Within ωB97M-V/SMD//B3LYP-D4, the second transition state in the aqueous cleavage of the Si-N bond of Si(NHSiH3)(OSiH3)(OH)-NHSiH3 (a cluster model of silicon oxynitride) by acid hydrolysis with H3O⁺ (3 further explicit waters, etchant at 1 mol/L, associative path; at this point: H transfer) is found to have a Si-N Wiberg bond order (bond to the leaving group) of 0.41, an intrinsic atomic orbital charge on the central Si of 1.81 e and an intrinsic atomic orbital charge on the leaving N of -0.93 e.
Within vdW-DF2, adsorbed N₂ on clean Pnma NiSi(010), with b the shortest cell edge (coverage 0.89 per nm², intact) (remark: the thin slab distorts; the surface is metastable, as it has a lower form) is found to have a shortest bond from adsorbate N to surface Ni of 1.98 Å.
Within transition-state theory on optB88-vdW//r2SCAN+rVV10, the reaction [C2H3O2]* + Mo(cht)(CO)3 → [C2H3O2]Mo(cht)(CO)2* + CO (Mo(cht)(CO)3 = tricarbonyl(cycloheptatriene)molybdenum) at a full inhibitor layer of acetic acid (bound by AcOH + OH* → C2H3O2* + H2O; 3.4 per nm²), less one molecule per cell, on amorphous SiO₂ with 4.1 OH/nm² (1.45 nm² cell, gas at 10 Pa) (remark: not checked against measurements; an unconfirmed saddle; one patch of a glass that a learned potential made; the slab has a lower form; with estimated vibrations) is found to have a Arrhenius activation energy of the reaction from the adsorbed state (250 °C) of 1.65 eV, a log10 of the rate constant of the reaction from the adsorbed state in s⁻¹ (250 °C) of -2.8, a log10 of the reverse rate constant in s⁻¹ (250 °C) of 9.3 and a log10 of the reaction probability per collision (250 °C) of -12.2.
Within PBEsol on HSE06 geometries, a Mg atom occupying a Si lattice site in β-Si₃N₄ (charge -1, spin 1/2, about Cs symmetry, nucleus: N with 3 Si at 1.72 to 1.74 Å, 2.76 Å from the atom with the most spin, mean of 2 alike) is found to have an isotropic ¹⁴N hyperfine coupling a of 0.23 MHz, an axial ¹⁴N hyperfine coupling b (A∥ = a + 2b) of 1.39 MHz, a quadrupole coupling eQVzz/h of ¹⁴N of -2.13 MHz and a net spin on the atom (in its Voronoi cell) of 0.023 electrons.
an adsorbed ruthenium cluster of 5 atoms on clean IrO₂(110) (lowest form found, unreacted with the surface) was studied in RPBE (remark: the same calculation in r2SCAN+rVV10 missed its lab check; may include a change of the surface itself; the thin slab distorts), where its binding energy per atom against isolated adatoms (positive if bound) equals 1.31 eV, its energy to detach one atom as an isolated adatom equals 1.60 eV, its energy per atom relative to the bulk metal equals 1.27 eV, its binding energy per atom against free atoms (positive if bound) equals 4.70 eV and its energy to split into adsorbed clusters of 3 and 2 atoms equals 2.13 eV.
A surface Ru atom (bonded to O and 9 Ru, and to N of the adsorbate; 0.9 Å below the adsorbate-free surface's top heavy atom; one of 2 alike) beside intact adsorbed Ti(NMe2)4 on Ru(0001) with one hcp-bound O atom per four top-layer Ru atoms (2×2 periodicity) (coverage 0.99 per nm²) was studied in r2SCAN ΔSCF on r2SCAN+rVV10 geometries (remark: its lab check passed, but had no case like this), where its core-level Ru 3d5/2 binding energy (from the Fermi level, calibrated to one measured line) equals 280.18 eV, its core-level Ru 3d5/2 binding-energy shift (relative to the substrate's own line) equals 0.18 eV, its initial-state part of the Ru 3d5/2 shift (relative to the substrate's own line) equals 0.18 eV and its final-state (screening) part of the Ru 3d5/2 shift (relative to the substrate's own line) equals 0.00 eV.
Within PBEsol on r2SCAN geometries, the model's 23 Ti atoms bonded to five N and one O in the electrode in a stack of sandwich of non-crystalline HfO₂ between TiN(001) slabs (oxygen content raised by 5.2 atoms per nm²) (remark: atoms' shifts narrowly missed their lab check; one small model of the interface; the stack has a lower, rebuilt form) is found to have a mean initial-state Ti 2p binding-energy shift (relative to the mean line inside the electrode) of 0.51 eV, a lowest initial-state Ti 2p binding-energy shift (relative to the mean line inside the electrode) of 0.21 eV and a highest initial-state Ti 2p binding-energy shift (relative to the mean line inside the electrode) of 0.70 eV.
Within HSE, the F-N pair (Fᵢ–N_O) in InGaZnO₄ (indium gallium zinc oxide) in P2/m (with its cations ordered, in its lowest form at each charge) (remark: the pair may not be bound; its two charges lie on unlike sites or axes; not checked against measurements) is found to have a transition level above valence band (-1/-2) of 2.54 eV, a pressure coefficient of the transition level's height above the valence band (-1/-2) of -2 meV/GPa and a pressure coefficient of the transition level's depth below the conduction band (-1/-2) of 25 meV/GPa.
Within PBE0-D3(BJ)//ωB97X-D3(BJ), the gas-phase dissociative electron attachment e⁻ + GeMe(CF3) → GeMe + CF3⁻ (remark: not checked against measurements) is found to have a thermochemical threshold energy at 0 K of 1.15 eV.
the ionizing collision of an electron with a free RhI₂ molecule producing RhI + I⁺ + 2e was studied in r2SCAN-D4//ωB97X-D3(BJ) (remark: not checked against measurements; includes a large, rough spin-orbit shift; a ground state's spin is unsure), where its thermochemical threshold energy at 0 K equals 12.76 eV.
Within TASK, a Si-site vacancy near SiO₂ on Si(001), model #3 (2.0 Å into the Si from interface 2, at a site bonded to 4 Si) (remark: one site in one model; one charge is only metastable; the defect moves or rebonds away from this site; includes a wider rearrangement of the stack; not converged with the cell's size; the same calculation in HSE06 missed its lab check) is found to have a transition level above valence band of Si (+1/0) of -1.56 eV, a transition level above valence band of Si (0/-1) of 1.13 eV, a transition level above valence band of Si (0/-2) of 1.24 eV and a transition level above valence band of Si (-1/-2) of 1.35 eV.
the gas-phase reaction Nb(OEt)5 + NH3 → Nb(NH2)(OEt)4 + EtOH was studied in r2SCAN-D4//PBE0-D3(BJ) (remark: not checked against measurements; the saddle lies below the separated products; the barrier from the reactants' complex may be much higher), where its activation enthalpy at 298 K (one step, from separated reactants) equals 10.6 kJ/mol.